DFT results

Formula; Symmetry; Case; Functional; Remark; Result
RuRh2In; Fm-3m; -; DFT (r2SCAN); -; "average DOS within approximately ±0.2 eV of the Fermi level 1.068 states/eV per atom; average Fermi velocity 2.511 10⁵ m/s; spin polarization near E_F -67.08 %; maximum atom-resolved spin moment 2.393 Bohr magnetons"
HfNi6Al; P4/mmm; on the lattice of HfNi6Sn; DFT (PBEsol); -; average DOS within approximately ±0.2 eV of the Fermi level 0.814 states/eV per atom
WMoPt2; I4/mmm; -; LDA (VWN)+SOC; -; "average DOS within approximately ±0.2 eV of the Fermi level 0.754 states/eV per atom; average Fermi velocity 3.681 10⁵ m/s"
L12 TiCo3; Pm-3m; -3.6% biaxial strain in the (111) plane; DFT (PBEsol); -; "average DOS within approximately ±0.2 eV of the Fermi level 1.298 states/eV per atom; average Fermi velocity 2.481 10⁵ m/s; spin polarization near E_F -10.86 %; maximum atom-resolved spin moment 0.102 Bohr magnetons"
TaB; Cmcm; +1.6% biaxial strain in the (001) plane, other dimensions held; DFT-LDA; -; "average DOS within approximately ±0.2 eV of the Fermi level 0.223 states/eV per atom; average Fermi velocity 6.409 10⁵ m/s; total energy per atom referenced to zero strain 12.46 meV atom⁻¹; half-trace of the in-plane stress tensor (compression negative) 11.03 GPa"
NdIrSi3; I4mm; on the lattice of NdCoSi3; DFT (PBEsol); -; "average DOS within approximately ±0.2 eV of the Fermi level 1.056 states/eV per atom; spin polarization near E_F 74.03 %; maximum atom-resolved spin moment 3.095 Bohr magnetons"
Au2As; Fm-3m; -; GAM; -; "average DOS within approximately ±0.2 eV of the Fermi level 0.347 states/eV per atom; average Fermi velocity 7.280 10⁵ m/s; Drude ħω_p (rms average over x, y and z) 4.765 eV; bulk resistivity × MFP, directional mean 16.36 10⁻¹⁶ Ω m²"
W3Mo; Immm; -; DFT (r2SCAN); -; "average DOS within approximately ±0.2 eV of the Fermi level 0.440 states/eV per atom; average Fermi velocity 7.604 10⁵ m/s; Drude ħω_p (rms average over x, y and z) 7.451 eV; bulk resistivity × MFP, directional mean 8.445 10⁻¹⁶ Ω m²"
Ni3ZnSi2; P6/mmm; -; DFT (r2SCAN); -; "average DOS within approximately ±0.2 eV of the Fermi level 0.424 states/eV per atom; Drude ħω_p (rms average over x, y and z) 5.329 eV; Drude plasma frequency for light polarized in the basal plane 3.259 eV; ħω_p,c 7.997 eV; bulk resistivity × MFP, directional mean 11.66 10⁻¹⁶ Ω m²; bulk resistivity × MFP, basal plane 21.00 10⁻¹⁶ Ω m²"
CaTiPd2; P4/mmm; on the lattice of CaTiNi2; DFT (PBEsol); -; "average DOS within approximately ±0.2 eV of the Fermi level 0.928 states/eV per atom; Drude ħω_p (rms average over x, y and z) 4.628 eV; Drude plasma frequency for light polarized in the basal plane 5.017 eV; ħω_p,c 3.729 eV; bulk resistivity × MFP, directional mean 9.585 10⁻¹⁶ Ω m²; bulk resistivity × MFP, basal plane 8.920 10⁻¹⁶ Ω m²"
ScTiAl6; P4/mmm; -; vdW-DF3-opt1; -; average DOS within approximately ±0.2 eV of the Fermi level 0.369 states/eV per atom
RuB; P63/mmc; -; DFT-LDA; -; "average DOS within approximately ±0.2 eV of the Fermi level 0.817 states/eV per atom; average Fermi velocity 3.661 10⁵ m/s"
SrCrF6; R-3m; -; DFT (r2SCAN); doubtful: the run may have ended in a false, metastable or unconverged electronic or spin state; average DOS within approximately ±0.2 eV of the Fermi level 0.596 states/eV per atom
TaWGeSi3; P4mm; -; DFT-LDA; -; average DOS within approximately ±0.2 eV of the Fermi level 0.234 states/eV per atom
WVS3Te; P3m1; -; PBEsol+SOC; -; "average DOS within approximately ±0.2 eV of the Fermi level 0.435 states/eV per atom; maximum atom-resolved spin moment 0.632 Bohr magnetons; maximum on-site orbital magnetic moment (absolute value) 0.011 Bohr magnetons"
AuZn3; Pm-3m; -; r2SCAN+SOC; -; average DOS within approximately ±0.2 eV of the Fermi level 0.233 states/eV per atom
MgTi2B6; P6/mmm; -; MS-B86bl; -; average DOS within approximately ±0.2 eV of the Fermi level 0.198 states/eV per atom
PtCdAg2; P4mm; -; DFT (PBEsol); -; "average DOS within approximately ±0.2 eV of the Fermi level 0.283 states/eV per atom; average Fermi velocity 10.18 10⁵ m/s; Hill-averaged shear modulus G_H 43.09 GPa; E_VRH 116.8 GPa; single-crystal elastic constant C11 203.2 GPa; single-crystal elastic constant C12 80.67 GPa"
NbMoAgAl5; Pmm2; -; hybrid DFT (HSE06); -; average DOS within approximately ±0.2 eV of the Fermi level 0.258 states/eV per atom
ScNiZn4; P-6m2; on the lattice of YNiZn4; OFR2; -; average DOS within approximately ±0.2 eV of the Fermi level 0.566 states/eV per atom
Ti3AuRh2; P4/mmm; -; hybrid DFT (HSE06); -; "average DOS within approximately ±0.2 eV of the Fermi level 0.412 states/eV per atom; spin polarization near E_F 6.70 %; maximum atom-resolved spin moment 0.991 Bohr magnetons"
Pb2TiNbO6; P4/mmm; -1% biaxial strain in the (001) plane; hybrid DFT (HSE06); -; "average DOS within approximately ±0.2 eV of the Fermi level 0.199 states/eV per atom; total energy per atom referenced to zero strain 3.164 meV atom⁻¹; half-trace of the in-plane stress tensor (compression negative) -3.990 GPa"
MnRh2Al3; P4/mmm; -; DFT-LDA; -; "average DOS within approximately ±0.2 eV of the Fermi level 0.383 states/eV per atom; spin polarization near E_F -9.42 %; maximum atom-resolved spin moment 2.064 Bohr magnetons"
SnCuP; P-62m; -; DFT (PBEsol); -; average DOS within approximately ±0.2 eV of the Fermi level 0.214 states/eV per atom